[HSE06] BaTiO3 (No. 38), Ir incorporated on the Ti sublattice (IrTi), 12.5% Ir: calculated energy gap between occupied and unoccupied states = 1.117 eV, net spin magnetization integrated over the cell = 1 μ_B, maximum local spin moment = 0.541 μ_B
[vdW-DF2] Mo3Se2S2Te2 (No. 8): formation energy from the elements = -0.5 eV/atom
[PBEsol] Sc3RuPt2, (10-10) film, about 12 Å thick ({211} on the underlying cubic axes), with Pd for the outermost Pt: E_vac − EF = 3.4 eV
[HSE06] TaCoNi2, (100)-oriented film, about 7 Å thick, with Mn for the outermost Co: calculated bandgap = 0.0 eV
[PBEsol] CaCoMnGe2 (I-4m2), (100) surface, 7.9 Å film: E_vac − EF = 3.9 eV
[r2SCAN] Ca3Pd2Sn3 (No. 12): formation energy from the elements = -0.7 eV/atom
[PBEsol] VPtGa (No. 107), (100) surface plane, 9.7 Å film: E_vac − EF = 4.4 eV
[BEEF-vdW] BaIrRhSi2 (No. 119), (100) surface plane, 6.1 Å film: E_vac − EF = 3.7 eV